HSE12 predicts that SmCo2B2 in I4/mmm has a theoretical E_gap of 0.0 eV.

rev-vdW-DF2 gives the point defect As_Si (next to 1 Fe, 7 Hf and 1 Si) in Hf2FeSi2 in C2/m (1 out of 12) a density of electronic states g(E) within roughly 0.4 eV on either side of the Fermi level of 0.570 states/eV per atom.

OFR2 gives In6Ga2Bi in C2/m (remark: doubtful) a density of electronic states g(E) within roughly 0.2 eV on either side of the Fermi level of 0.434 states/eV per atom.

HSEsol gives the (001) surface plane of CoPSe in P213 (slab thickness = 11.0 Å) a theoretical Eg (direct) of 0.984 eV.

PBEsol predicts that BaNi2SnSb in P4/nmm has a theoretical E_gap of 0.0 eV.

vdW-DF3-opt2 predicts that the point defect Au_Ge (site 1 of 3) in IrGe4 in P3121 (1 out of 24) has a density of electronic states g(E) within roughly 0.4 eV on either side of the Fermi level of 0.301 states/eV per atom.

HSE06 predicts that the (010) surface plane of ordered Mg0.25Cd0.75Te in Cm (slab thickness = 4.6 Å) has a conduction band minimum below the vacuum level of 3.0 eV.

N12 predicts that the (110) surface plane of Rb4HfTe4 in I-42m (slab thickness = 15.7 Å) has an IP of 3.8 eV.